DFT results

Q: What does r²SCAN+rVV10 give for 1T-SiTe2(10-11)?
A: The work function is 5.3 eV.

Task: estimate the r2SCAN result for the (131) surface of TiTa5C6 (C2/m).
Answer: work function 3.5 eV

Task: estimate the r²SCAN+rVV10 result for FeMn3(013) (No. 47).
Answer: work function 4.2 eV

Task: estimate the r²SCAN+rVV10 result for FeNb8(101) (No. 69).
Answer: work function 4.0 eV

Q: What does r2SCAN give for the (021) surface of FeCo2B (Pnma)?
A: The work function is 4.6 eV.

Task: estimate the r2SCAN result for GaTi3C(130) (No. 63).
Answer: work function 4.1 eV

Task: estimate the r2SCAN result for the (10-11) surface of Y2Zn15Ga2 (R-3m).
Answer: work function 4.1 eV

Q: What does r2SCAN give for NiW2B2(011) (No. 71) (no spin)?
A: The work function is 4.7 eV.

Q: What does r²SCAN+rVV10 give for ScSbTe(210) (No. 62)?
A: The work function is 4.5 eV.

Task: estimate the r2SCAN result for Al3Nb12Ta(212) (No. 47).
Answer: work function 3.9 eV

Q: What does r2SCAN give for WSi(100) (No. 198)?
A: The work function is 4.3 eV.

Q: What does r2SCAN give for PdRhNb6(221) (No. 200)?
A: The work function is 3.9 eV.

Task: estimate the r²SCAN+rVV10 result for β1-Ni3Si(111) (no spin).
Answer: work function 5.2 eV

Q: What does r²SCAN+rVV10 give for Y5Ge2Te2(100) (No. 64)?
A: The work function is 3.6 eV.

Task: estimate the r²SCAN+rVV10 result for the (11-20) surface of Ta2Be3Zn (R-3m).
Answer: work function 4.8 eV

Task: estimate the r²SCAN+rVV10 result for the (130) surface of MgTi2O4 (Cmcm).
Answer: work function 2.0 eV

Q: What does r2SCAN give for the (111) surface of DyPt8P2 (C2/m)?
A: The work function is 4.8 eV.

Q: What does r²SCAN+rVV10 give for Sn2LiTe3(10-11) (No. 164)?
A: The work function is 4.7 eV.

Task: estimate the r²SCAN+rVV10 result for the (201) surface of Pr3Mg7In4 (C2/m).
Answer: work function 3.3 eV

Q: What does r2SCAN give for Sn5Ca3(110) (No. 63)?
A: The work function is 3.5 eV.

Task: estimate the r2SCAN result for L12 CuNi3(221).
Answer: work function 4.7 eV

Task: estimate the r2SCAN result for C40 TaSi2(10-11).
Answer: work function 4.7 eV
When TaSi2 (P6222) is measured, the work function is 4.71 eV (298 K).

Q: What does r2SCAN give for the (100) surface of tetragonal Fe3B (I-4)?
A: The work function is 4.3 eV.

Task: estimate the r2SCAN result for Au13Li3(110) (No. 229).
Answer: work function 4.1 eV